Sc2TlS in No. 166, (10-14) face
functional: DFT (r2SCAN)
γ_surf: 0.8 J/m2

CdZn4O5 in Cmc21, (530) surface
functional: DFT (r2SCAN)
γ_surf: 1.1 J/m2